Ti₅IrGa₂(1 0 0) surface (I4/mmm), slab thickness = 9.0 Å by GGA-PBEsol → density of states N(E) averaged over approximately E_F ± 0.2 eV 1.159 states/eV per atom
zinc-blende InP, Se_In center, 1 in every 16 substituted by r²SCAN → ΔE_sub 3.76 eV
NaMoF6 (Fm-3m), (001) surface, 4.2 Å film by HSE → magnetization M 0.12 Bohr magnetons per atom
TiTaW₂ (Imm2) by GGA-PBEsol → density of states N(E) averaged over approximately E_F ± 0.2 eV 0.899 states/eV per atom, mean magnitude of the group velocity on the Fermi surface 4.282 10⁵ m/s
Sr₂Ca₆Ir (Fm3̄m) by r²SCAN → density of states N(E) averaged over approximately E_F ± 0.4 eV 0.867 states/eV per atom
Pb₃Zn₂S₂Te₃(0 1 0) surface (Cm), slab thickness = 4.1 Å by HISS+SOC → ionisation energy 5.60 eV
RhPt₂Al₄ (C2/m) by HSE → calculated E_g 0.00 eV
Zr₄NiGa (I422), Ni_Zr× center, 24-site supercell by LDA → density of states N(E) averaged over approximately E_F ± 0.4 eV 1.136 states/eV per atom
B4 MgSe, Sn_Se center, 1 in every 24 substituted by r²SCAN → unit-cell parameter a 4.252 angstrom, unit cell dimension c 6.821 angstrom, avg. dopant–NN distance (4 neighbors) 2.832 angstrom, volume change per atom 1.510 %
Cd₂ZrO₄ (P4₃22) by vdW-DF-cx (remark: doubtful: it includes the strain energy of another functional's geometry) → enthalpy of formation -2.31 eV atom⁻¹
HfSnPtSe6 (Cm), sheet, 2 layers by r²SCAN+D3(BJ) → cleavage energy E_cl 0.37 J m⁻²
Zn₃S₂Se (Cmc2₁), In_Zn center (site 3 of 3), In doping level: 16.7% by CAM-B3LYP → calculated widest gap in the density of states around E_F 1.490 eV, calculated energy of the lowest unoccupied state relative to the highest occupied state 0.000 eV
Fe₄ZnGa(1 1 0) surface (C2/m), slab thickness = 10.5 Å by r²SCAN → workfunction 3.73 eV
ZrMn6AlIn5 (P-6m2) by PET-OMat-S (machine-learned potential) → atomic volume 17.3 Å3/atom
ordered Cs₁.₅Rb₀.₅PdH₂ (Amm2) by GGA-PBEsol (remark: doubtful) → ⟨ε_∞⟩ 5.291, mean long-wavelength refractive index 2.300
Mg₂RhAu₄ (I4/mmm) by SCAN+rVV10 → density of states N(E) averaged over approximately E_F ± 0.4 eV 0.400 states/eV per atom
MoIrSi (Pnma) by r²SCAN+SOC → density of states N(E) averaged over approximately E_F ± 0.4 eV 0.681 states/eV per atom
CrGeO₄ (I4₁md) by LDA → enthalpy of formation -2.10 eV atom⁻¹
Ti3Pd5 (P4/mmm) by GGA-PBEsol → density of states N(E) averaged over approximately E_F ± 0.4 eV 0.766 states/eV per atom
Cr3Si-type V₃Pt, Pb_V center, 1 in every 24 substituted by r²SCAN+SOC → density of states N(E) averaged over approximately E_F ± 0.4 eV 1.046 states/eV per atom
Ca2AlBiO6 (P21/c), (010) surface, 5.6 Å film by TM → ionisation energy 5.10 eV
V₃Ru(1 1 0) surface (Fm3̄m), slab thickness = 10.4 Å by mBEEF → density of states N(E) averaged over approximately E_F ± 0.2 eV 0.941 states/eV per atom
SrH2PbO2Br2 (Cm), N substituting for O (2-fold site), 1 in 16 by HSE → calculated widest gap in the density of states around E_F 1.931 eV, calculated energy of the lowest unoccupied state relative to the highest occupied state 1.931 eV, total magnetic moment per cell 1 μB
TiSi₂ (P3₂12), Ag_Ti center, 1 in every 9 substituted by HSE → density of states N(E) averaged over approximately E_F ± 0.4 eV 0.280 states/eV per atom
Fe2Pd8Au (C2/m), (001) surface, 11.8 Å film by r²SCAN → E_surf 1.89 J m⁻²
V₄NiGaC₂ (P6̄m2), Si_Ga center, 1 in every 4 substituted by TM (remark: doubtful: it includes the strain energy of another functional's geometry) → ΔE_sub -0.09 eV
LiInI₄O₁₂ (P1̄), two-dimensional structure, thickness 1 layer by HSE06+D3 → ionisation energy 7.84 eV
Pd₃CuZn (Cmcm) by PET-OMat-S (machine-learned potential) → lowest optical phonon frequency at Γ (imaginary shown as negative) 85.26 cm-1
ordered Mo₀.₅W₀.₅Co₂Ni (Cmmm) by r²SCAN → atomic volume 11.4 Å3/atom
Rb2KPdF6 (I4/m) by r²SCAN → density of states N(E) averaged over approximately E_F ± 0.4 eV 0.286 states/eV per atom
Cs₂Ag₂TiS₄ (P4₂/mcm), Nb_Ti center, 1 in every 4 substituted by PBEsol+DMFT → long-time d-shell moment in the paramagnet (maximum over sites) 0.875 μB, largest instantaneous d-electron local moment 1.751 μB
MgGa(112̄0) surface (P6̄m2), slab thickness = 4.7 Å by r²SCAN → calculated E_g 0.00 eV